Calculated properties

V_O–H complex with a single H in low-density a-InGaZnO4 (density 4.75 g/cm³), Fermi level at the conduction band minimum, against ½O2 and ½H2
functional: HSE06 (relaxed in HSE06)
remark: a learned potential made the glass; not checked against measurements; some of its traps are shallow in r2SCAN, and may ionise in a larger cell
standard deviation of the formation energy over sites, charge state -1: 0.52 eV